Computed values

The reaction Ru(cymene)(chd) → C16H21Ru* + H* (by C-H scission; Ru(cymene)(chd) = (1,3-cyclohexadiene)(p-cymene)ruthenium) on Mo(110) (clean surface) (surface cell area 1.12 nm²) was studied in r²SCAN+rVV10 (remark: this method missed its lab check on barriers; crowded by its periodic images; the adsorbed molecule has a nearly broken bond), where its surface reaction barrier starting from the adsorbed state equals 1.83 eV.